amorphous HfO₂ with 6.7 OH/nm², reaction O-H* + Hf(NMe2)4 → O-Hf(NMe2)3* + HNMe2 (Hf(NMe2)4 = tetrakis(dimethylamido)hafnium) at a full inhibitor layer of phenylphosphonic acid (bound by PhPO3H2 + OH* → PC6H5O3* + H* + H2O; 3.3 per nm²), cell footprint 1.19 nm², gas pressure set to 10 Pa by transition-state theory on optB88-vdW//r²SCAN+rVV10 (remark: not checked against measurements; a lower path may exist; a surface atom is drawn up, over an unknown barrier; one patch of a glass that a learned potential made; with estimated vibrations) => log10 of the net rate per site in s⁻¹, ignoring competing reactions (150 °C) -22.4, log10 of the net rate per site in s⁻¹, ignoring competing reactions (250 °C) -19.1, log10 of the net rate per site in s⁻¹, ignoring competing reactions (350 °C) -16.9
methyl-functionalized amorphous SiO₂ (model of SiOCH) with 2.8 Si-CH₃/nm² and 1.4 OH/nm², Si(NCO)4 adsorbed on a full inhibitor layer of (dimethylamino)trimethylsilane (bound by SiMe3(NMe2) + H* → SiC3H9* + C2H7N; 0.7 per nm²), cell footprint 1.45 nm², gas pressure set to 10 Pa by transition-state theory on optB88-vdW//r²SCAN+rVV10 (remark: not checked against measurements; one patch of a glass that a learned potential made; the slab may have a lower form; with estimated vibrations) => log10 of the equilibrium fractional coverage by the intact molecule, ignoring reactions (250 °C) -5.3
clean TiN(100), tricarbonyl(trimethylenemethane)ruthenium adsorbed on a full inhibitor layer of phenol (bound by phenol → C6H5O* + ½ H2; 5.6 per nm²), cell footprint 1.78 nm², gas pressure set to 10 Pa by transition-state theory on r²SCAN+rVV10 (remark: not checked against measurements; with estimated vibrations) => log10 of the equilibrium fractional coverage by the intact molecule, ignoring reactions (250 °C) -10.5
clean W(110), reaction C6H13F3NSi* → C3H4F3* + C3H9NSi* at a full inhibitor layer of (dimethylamino)dimethyl(3,3,3-trifluoropropyl)silane (bound by SiMe2(C2H4CF3)(NMe2) → SiC6H13NF3* + CH3*; 1.3 per nm²), cell footprint 1.48 nm² by rev-vdW-DF2//r²SCAN+rVV10 (remark: r2SCAN+rVV10 missed its lab check on layers' densities and losses; the products may lie far above their lowest places) => reaction energy (to the adsorbed products) 0.12 eV
clean Cu(111), (cyclopentadienyl)tris(dimethylamido)hafnium adsorbed on a full inhibitor layer of octylphosphonic acid (bound by OctPO3H2 → PC8H18O3* + ½ H2; 5.4 per nm²), cell footprint 1.48 nm² by r²SCAN+rVV10 (remark: not checked against measurements) => molecular adsorption energy (negative if bound) -0.57 eV
amorphous MoO3 with 4.1 OH per nm² (a model of molybdenum's native oxide), carrying the product of O-H* + Mo(NMe2)4 → O-Mo(NMe2)3* + HNMe2, reaction Mo(NMe2)3* + H2 → MoH(NMe2)2* + HNMe2, 1.46 nm² cell, gas at 10 Pa by transition-state theory on r²SCAN+rVV10 (remark: not checked against measurements; a spin crossing wasn't calculated; includes a rearrangement of the surface; its electronic state is in doubt; one patch of a glass that a learned potential made; the precursor's own reaction is doubtful) => Arrhenius activation energy of the reaction from the adsorbed state (250 °C) 0.97 eV, log10 of the prefactor of the reaction from the adsorbed state in s⁻¹ (250 °C) 12.3, log10 of the rate constant of the reaction from the adsorbed state in s⁻¹ (250 °C) 3.0
amorphous Al₂O₃ with 7.2 OH/nm², reaction MoCl5 → MoCl4* + Cl* at a full inhibitor layer of phenylphosphonic acid (bound by PhPO3H2 + OH* → PC6H6O3* + H2O; 3.6 per nm²), less one molecule per cell,, cell footprint 1.11 nm², gas pressure set to 10 Pa by transition-state theory on optB88-vdW//r²SCAN+rVV10 (remark: not checked against measurements; an unconfirmed saddle; one patch of a glass that a learned potential made; the reference layer relaxed to a lower form; the slab has a lower form; with estimated vibrations) => log10 of the rate constant of the reaction from the adsorbed state in s⁻¹ (400 °C) -3.2
bare cubic TaN(100), distorted, reaction MoO2(acac)2 → C10H13MoO6* + H* (by C-H scission, with the H going to the surface's N; MoO2(acac)2 = bis(acetylacetonato)dioxomolybdenum), cell footprint 1.54 nm² by r²SCAN+rVV10 (remark: this method missed its lab check on barriers; a structure isn't fully relaxed; crowded by its periodic images; other bonds change too; the ideal slab's distortion is peculiar to this cell) => transition-state energy (relative to the separated reactants) -7.33 eV
Cl/Si(100)-(2×1) at one Cl per dimer atom, reaction MoOCl4 → MoOCl4 (which only trades Cl with the surface, and is left with no bond to it), cell footprint 1.18 nm², gas pressure set to 10 Pa by transition-state theory on r²SCAN+rVV10 (remark: this method missed its lab check on sticking probabilities; a product has no bond to the surface, and might desorb; the product can fall back, so it assumes a further step that takes 1 s; the saddle covers only part of the step) => log10 of the net rate per site in s⁻¹, ignoring competing reactions (150 °C) -10.0, log10 of the net rate per site in s⁻¹, ignoring competing reactions (250 °C) -10.5, log10 of the net rate per site in s⁻¹, ignoring competing reactions (350 °C) -10.8, log10 of the net rate per site in s⁻¹, ignoring competing reactions (450 °C) -11.0
a-Si₃N₄ with an areal density of 4.3 per nm² for NH₂ and 4.3 per nm² for NH, reaction N-H* + Hf(NMe2)4 → N-Hf(NMe2)3* + HNMe2 (Hf(NMe2)4 = tetrakis(dimethylamido)hafnium) at a full inhibitor layer of (3-aminopropyl)triethoxysilane (bound by APTES → SiC9H22NO3* + H*; 1.7 per nm²), cell footprint 1.16 nm² by r²SCAN+rVV10 (remark: an unconfirmed saddle; one patch of a glass that a learned potential made; the reference layer relaxed to a lower form; the slab has a lower form) => Bader charge of the reacting H atom at the transition state 0.48 e, Bader charge of the reacting Hf atom at the transition state 2.51 e
clean Mo(110), reaction CoCp2 → C10H9Co* + H* (by C-H scission; CoCp2 = bis(cyclopentadienyl)cobalt), cell footprint 1.12 nm², gas pressure set to 10 Pa by transition-state theory on optB88-vdW//r²SCAN+rVV10 (remark: r2SCAN+rVV10 missed its lab check on sticking probabilities; crowded by its periodic images; the adsorbed molecule has a nearly broken bond) => log10 of the net rate per site in s⁻¹, ignoring competing reactions (150 °C) 4.3, log10 of the net rate per site in s⁻¹, ignoring competing reactions (250 °C) 4.2, log10 of the net rate per site in s⁻¹, ignoring competing reactions (350 °C) 4.2, log10 of the net rate per site in s⁻¹, ignoring competing reactions (450 °C) 4.2
clean Ru(0001), trihydrido(trimethylamine)aluminium adsorbed on a full inhibitor layer of butanethiol (bound by BuSH → C4H9S* + ½ H2; 5.7 per nm²), less one molecule per cell,, cell footprint 1.57 nm² by transition-state theory on optB88-vdW//r²SCAN+rVV10 (remark: not checked against measurements; with estimated vibrations) => Arrhenius activation energy of molecular desorption (250 °C) 0.52 eV, log10 of the rate constant of molecular desorption in s⁻¹ (150 °C) 10.1, log10 of the rate constant of molecular desorption in s⁻¹ (250 °C) 11.3, log10 of the rate constant of molecular desorption in s⁻¹ (350 °C) 12.1